Task: estimate the GGA-PBEsol result for Y substituting for Sc in CaMgScIn [F-43m] (1 in 8).
Answer: substitutional energy -0.20 eV

Q: What does SOGGA give for a neutral vanadium vacancy (next to 1 Ti and 13 V) in TiV7 [R-3m] (Ti-rich case, periodic cell with 32 atoms) (remark: doubtful: it includes the strain energy of another functional's geometry)?
A: The ΔE_f is 2.52 eV.